Computed values

HSE06 hybrid DFT predicts that a complex of a substitutional Bi atom and a substitutional Pt atom (BiSi–PtSi) in Si (charge 0, spin 1/2, about Cs symmetry, nucleus: Si with 4 Si at 2.34 to 2.36 Å, 3.61 Å from the atom with the most spin, mean of 2 alike) (remark: the ground state is unsure; the isotropic part lacks core polarization) has an isotropic ²⁹Si hyperfine coupling a of -15.7 MHz and an axial ²⁹Si hyperfine coupling b (A∥ = a + 2b) of -2.50 MHz.
DD-PBE0 on HSE06 geometries predicts that Ge on Si's site next to O on C's site in 4H-SiC in P63mc (4H polytype, charge +1, spin 1/2, on the hexagonal site of C and the quasi-cubic site of Si, about Cs symmetry, nucleus: Si with 4 C at 1.86 to 1.89 Å, 2.96 Å from the atom with the most spin) (remark: the isotropic part lacks core polarization) has an isotropic ²⁹Si hyperfine coupling a of -16.4 MHz and an axial ²⁹Si hyperfine coupling b (A∥ = a + 2b) of -1.66 MHz.
PBEsol on HSE06 geometries gives a complex of a C dopant on a Si site and a Hf dopant on a Si site (CSi–HfSi) in beta-Si3N4 (charge -1, spin 1/2, about Cs symmetry, nucleus: Si with 4 N at 1.73 to 1.78 Å, 2.89 Å from the atom with the most spin, mean of 2 alike) (remark: the isotropic part lacks core polarization) an isotropic ²⁹Si hyperfine coupling a of -50.8 MHz and an axial ²⁹Si hyperfine coupling b (A∥ = a + 2b) of -3.29 MHz.
r2SCAN on HSE06 geometries gives a complex of a Ti dopant on a Hf site and a missing Hf atom (TiHf–VHf) in zircon-type HfSiO4 (charge -1, spin 1/2, about C1 symmetry, nucleus: Si with 4 O at 1.61 to 1.69 Å, 1.69 Å from the atom with the most spin) (remark: this charge is never the stable one; the isotropic part lacks core polarization) an isotropic ²⁹Si hyperfine coupling a of 33.1 MHz and an axial ²⁹Si hyperfine coupling b (A∥ = a + 2b) of -0.90 MHz.